At the r2SCAN-D4//PBE0-D3(BJ) level, the gas-phase reaction ScCp2Cl → ScCp2 + Cl (remark: not checked against measurements) shows a reaction enthalpy at 298 K of 491.9 kJ mol⁻¹.